Computed values

When Ba2SrAlO (space group P4/mmm) is calculated with DFT (PBEsol), the formation energy is -1.13 eV per atom.